First-principles data

Compound; Symmetry; Method; Bulk modulus B [GPa]
LiNbO3-type TiZnO3; R3c, no. 161; r2SCAN+rVV10; 202